DFT results

1. a-InZnO (In:Zn = 5:1), In atom (bonded to 6 O; 3.17 Å from the defect) at interstitial H (charge +1; as a hydroxyl; nearest metals In at 2.4 Å, In at 2.6 Å, Zn at 2.8 Å, In at 2.8 Å and In at 2.8 Å): r²SCAN (remark: not checked against measurements; a learned potential made the glass; without the cell's charged background, about 0.2 eV higher per unit of positive charge; with the core hole its sign may differ) In 1s BE shift (initial state only) vs. mean In BE of the defect-free film -0.12 eV, In 1s BE shift (initial state only, same atom, defective minus pristine) 0.09 eV
2. clean m-HfO2(001), C atom (bonded to 3 H and In, and to Hf of the surface) of intact adsorbed InMe3, adsorbed at an areal density of 0.95/nm²: r2SCAN ΔSCF on r2SCAN+rVV10 geometries (remark: its lab check passed, but had no case like this; the surface is metastable, as it has a lower form) BE(C 1s) relative to E_vac of the surface prior to adsorption (single-line experimental calibration) 288.93 eV
3. α-Al2O3 (space group R-3c), N on O's site next to Si on Al's site, charge -1, spin 1/2, about C1 symmetry, nucleus: N with 1 Si at 1.68 Å and 3 Al at 1.85 to 1.96 Å, part of the defect, 1.68 Å from the atom with the most spin: HSE (remark: this charge is never the stable one) ¹⁴N Fermi contact hyperfine constant 20.4 MHz, dipolar hyperfine coupling T of ¹⁴N (A∥ = A_iso + 2T) 2.42 MHz, ¹⁴N NQCC 1.01 MHz, η_Q 0.88, Voronoi spin population of the atom 0.042 electrons, spin-up minus spin-down s occupation in the atom's PAW sphere 0.007 electrons
4. low-density amorphous InGaZnO4 (5.53 g/cm³), O atom (bonded to 2 In, 1 Ga and 1 Zn; 2.95 Å from the defect) at an O vacancy with one H 2.7 Å away (charge -1; as H on metal; the missing O was bonded to 1 Ga and 2 Zn; the metals nearest to the vacant site are Ga at 1.4 Å, Zn at 1.8 Å, Ga at 2.9 Å, Zn at 3.4 Å and Ga at 3.7 Å): r²SCAN (remark: such values missed their lab check; a learned potential made the glass; metals trap two of the electrons, and in HSE06 such forms are almost never as stable as charge +1; the sign means little, as η is near 1) electric quadrupole coupling constant C_Q of the O-17 nucleus 3.55 MHz, asymmetry parameter η of the electric field gradient tensor 1
5. gas-phase proton-transfer reaction CrO2Cl2 + HI → CrO2ClI + HCl: ωB97X-D3(BJ) entropy of activation at 298 K with respect to the free reactants (singlet channel, 1 bar standard state) -141.6 J/(mol K), zero-point energy of the singlet transition state relative to the separated reactants -2.1 kJ mol⁻¹
6. zb-AlN:Sr,Si with Sr on 4.17% and Si on 4.17% of cation sites, fully relaxed Al44Sr2Si2N48 supercell, one special quasi-random structure: GGA-PBEsol (remark: not checked against measurements) ΔE vs. wurtzite (B4) 61.6 meV per formula unit
7. C on Si's site near the interface of nitrided SiO2 on the polar faces of 4H-SiC, 0.7 Å into the 4H-SiC from interface 1, the Si face, (0001), of 4H-SiC against nitrided SiO2, at a site bonded to 3 C + 1 N, Fermi level at the VBM of 4H-SiC, against graphite and Si: HSE (remark: one site in one model; not checked against measurements) formation energy (q = +2) 4.85 eV, formation energy (q = +1) 4.39 eV, formation energy (q = 0) 4.75 eV, formation energy (q = -1) 7.87 eV, formation energy (q = -2) 10.99 eV
8. the aqueous cleavage of the Si-Si bond of Si(SiH3)2(OH)-SiH3 (a cluster model of silicon) by OH⁻, 4 further explicit waters, etchant at 1 mol/L, associative path: r2SCAN-D4/SMD//B3LYP-D4 (remark: this method missed its lab check) ΔG‡ at 25 °C (maximum rise in G from the reactants or any prior minimum) 56.5 kJ mol⁻¹, log₁₀(k_TST/s⁻¹) per bond (25 °C, [etchant] = 1 M) 2.9
9. the aqueous cleavage of the W-O bond of WO2(OH)-OWO2OH (a cluster model of WO3) by H2SO4, 3 further explicit waters, etchant at 1 mol/L, its parts already together, a path on which the metal first binds the new group: PBE0-D3(BJ)/SMD//B3LYP-D4 (remark: this method missed its lab check; the change with temperature is unreliable; the metal has fewer neighbors than in many solids, so may react far more easily than its film; the metal may hold too few waters; ωB97M-V's barriers on metals are below measured ones; forms with a further bridge, which can be much lower, were left out) log10(k_Eyring/s⁻¹) per bond at 80 °C with 1 mol/L pre-associated etchant 7.8, log10(k_Eyring/s⁻¹) per bond at 160 °C with 1 mol/L pre-associated etchant 8.9
10. Zr (space group P63/mmc), (11-20) cleavage, cleaved between atomic layers spaced 1.62 Å apart: r²SCAN areal density of broken bonds 41.4 per nm², longitudinal stiffness coefficient C_nnnn along the plane normal n 153 GPa
11. reaction Si2Cl6* → 2 SiCl3* on Si-terminated tetragonal MoSi2(112) precovered with 4.8 Br per nm², A = 1.24 nm²: harmonic transition-state theory on RPBE//rev-vdW-DF2 (remark: the surface itself rearranges; the layer rearranges into a higher form than its reference, and a lower one may exist; the barrier may be too low, as DFT didn't follow the whole path; DFT didn't follow the whole path; may be too fast, as any rise to the separated fragments isn't counted) base-10 logarithm of the reaction probability per incident gas molecule at 300 °C, if not blocked by the layer -48.5
12. a-InGaO (In:Ga = 1:5), O atom (bonded to 2 In and 1 Ga at 1.93 to 2.25 Å), defect-free, melt-quenched sample 3: LAK on r2SCAN geometries (remark: such values missed their lab check; a learned potential made the glass) electric quadrupole coupling constant C_Q of the O-17 nucleus -2.38 MHz
13. SnS-type monolayer Si2SSe with Si and S in the upper half and Si and Se in the lower half, with the ferroelectric distortion removed, ferroelectric-phase lattice kept: LDA (remark: not checked against measurements; the gap closes away from the polar form, so it's sensitive to the k-mesh; the gap closes, so it's sensitive to the k-mesh) relative energy E_rel with the polar configuration as reference 187.63 meV per 4-atom cell
14. NbN (space group Fm-3m), in uniaxial strain normal to (110), lateral lattice held: r²SCAN (remark: in r2SCAN the structure is unstable, or nearly so, even before it's strained) dilatation at 1.2% applied strain in tension 1.2 %, dilatation at 3% applied strain in tension 3.0 %, dilatation at 6% applied strain in tension 6.0 %, dilatation at 9% applied strain in tension 9.0 %, dilatation at 12% applied strain in tension 12.0 %, dilatation at 15% applied strain in tension 15.0 %
15. clean Ni(111), ordered monolayer of the carboxylic acid C3H6O2 (R-COOH → RCOO* + ½ H2, R = ethyl): BEEF-vdW on rev-vdW-DF2 geometries (remark: not checked against measurements; a small difference, which magnifies errors) energy change per molecule added on taking the packing density from 3.85 to 4.81 per nm² (negative if energy is released) -0.9 eV, energy change per molecule added on taking the packing density from 4.81 to 5.50 per nm² (negative if energy is released) 0.5 eV
16. amorphous In2O3 (a-In2O3), O atom (bonded to 3 In at 2.07 to 2.16 Å), defect-free, melt-quenched sample 7: LAK on r2SCAN geometries (remark: such values missed their lab check; a learned potential made the glass) electric quadrupole coupling constant C_Q of the O-17 nucleus 4.79 MHz
17. low-cristobalite SiO2 (101) facet terminated by single silanols at 4.9/nm², N atom (in F4H3N2W; bonded to H, N and W; donating an H bond to O) of the adsorbed product of the step O-WF5* + N2H4 → O-WF4(NHNH2)* + HF (earlier: WF6 binds at O-H and loses F as HF), adsorbed at an areal density of 0.61/nm²: r2SCAN on r2SCAN+rVV10 geometries (remark: the product may have lower forms) Bader charge on N in the ground state -0.75 e, Bader charge of N with the core hole (hole charge included) -0.81 e, change in adsorbate Bader electron population from the ground state to the core-hole state (overestimates electron transfer) 0.18
18. Nb4N3 (space group I4/mmm), solute Zn atoms, element-rich limits at μ_i = μ_i(pure element) or where a vacancy formation energy reaches zero, other compounds neglected: r²SCAN (remark: not checked against measurements; this route is in doubt) activation energy for interstitial diffusion at equilibrium under Nb-rich conditions, referenced to the most stable site 5.20 eV, activation energy for interstitial diffusion at equilibrium under N-rich conditions, referenced to the most stable site 6.82 eV
19. the reaction Ir(EtCp)(cod)* → Ir(EtCp)* + cod* on Ir(211) precovered with 7.7 O per nm², 1.82 nm² cell, cod: 1,5-cyclooctadiene: RPBE//rev-vdW-DF2 (remark: any barrier to entering the layer is left out) TS energy vs. gas-phase reactant 1.29 eV
20. clean anatase TiO2(101), Cl atom (bonded to Cl, and to Ti of the surface) of intact adsorbed Cl2, adsorbed at an areal density of 0.86/nm²: r2SCAN ΔSCF on r2SCAN+rVV10 geometries (remark: not checked against measurements) Cl 2p3/2 core-level shift in the initial-state approximation (referenced to Cl bonded to Cl in gas-phase Cl2) 0.94 eV
21. W on Zn's site with added H near the interface of amorphous HfO2 on amorphous InGaZn4O7, 0.3 Å into the amorphous HfO2 from interface 1: r²SCAN (remark: one site in one model; includes a wider rearrangement of the stack; not checked against measurements) binding energy of H relative to a free H atom (positive if bound), charge state +3 before and after binding 2.08 eV, binding energy of H relative to a free H atom (positive if bound), charge state +2 before and after binding 2.12 eV
22. monoclinic ZrO2 (space group P21/c), La on Zr's site next to Ti on Zr's site, charge 0, spin 1/2, about C1 symmetry, nucleus: O with 1 Ti at 1.89 Å, 1 Zr at 2.14 Å, 1 O at 2.16 Å and 1 La at 2.50 Å, 2.16 Å from the atom with the most spin: r2SCAN on HSE06 geometries (remark: a lower, rearranged state exists) ¹⁷O nuclear quadrupole coupling e²Qq/h -4.56 MHz, Voronoi spin population of the atom 0.324 electrons
23. C diffusion along the coincidence interface of Ru(0001) with Ta-terminated WC-type TaN(0001), matched at 16:13 surface cells, rotated by 13.9°, TaN strained by 2.2% and 2.2%: RPBE (remark: the same calculation in r2SCAN missed its lab check; an idealized interface; metastable, as the host can rebuild around the defect) Arrhenius activation energy for diffusion along [2-1-10], including any point-defect formation term 2.62 eV, Arrhenius activation energy for diffusion along [01-10], including any point-defect formation term 2.62 eV, activation energy difference relative to bulk diffusion, along the easiest direction 1.23 eV, activation energy in the easiest direction minus the bulk value, plus the segregation energy -0.88 eV
24. 4H-SiC, (V_C–Sc_Si) defect complex, C_h–Si_k site pair, total magnetization 0 μ_B (q = -1) and 1 μ_B (q = -2): HSE (remark: the spin is unsure; a lower electronic state was found; such values missed their lab check) full width at half maximum of the emission band at 0 K for hole capture at charge -2 0.39 eV